Calculated properties

Formula; Space group; Case; Method; Calculated bandgap [eV]; measured
2H delafossite GaCuO2; -; biaxial ε∥ = +2%, (0001) plane; HSE06+D3(BJ)-ATM; 2.03; unstrained GaCuO2 (phase not stated): optical gap 3.6 eV (direct absorption edge, at F and L points)
Nb2W2C3N; Fmm2; -; LDA; 0.00; -
intermetallic Mn2CoNi; P4/mmm, No. 123; shear strain of +3.6% between the [100] and [001] directions; LDA; 0.00; -
Cd3S2Te; P3m1, No. 156; biaxial ε∥ = -1%, (0001) plane; HSE06; 0.51; -